Computed values

An isolated Si impurity in delta′-niobium mononitride was studied in DFT-PBEsol, where its ΔH_sol(Si on N site) equals 3.86 eV, its E_sol(Si_N) at the solubility limit equals 4.77 eV and its volume change per Si atom substituting for N equals 11.7 Å³.

A dilute Si solute in MgTi5N6 (space group C2/m) was studied in DFT (r2SCAN), where its ΔH_sol(Si on N site) equals 4.82 eV, its E_sol(Si_N) at the solubility limit equals 5.32 eV and its volume change per Si atom substituting for N equals 13.4 Å³.

A dilute Si solute in MgTa2N3 (space group P63/mcm) was studied in DFT (r2SCAN), where its ΔH_sol(Si on N site) equals 4.88 eV, its E_sol(Si_N) at the solubility limit equals 5.92 eV and its volume change per Si atom substituting for N equals 13.7 Å³.